First-principles data

[CCSD(T)//ωB97X-D3(BJ)] gas-phase dissociative electron attachment e⁻ + ZnH(OSiMe3) → Zn(OSiMe3) + H⁻ (remark: not checked against measurements): thermodynamic threshold energy at 0 K = 2.78 eV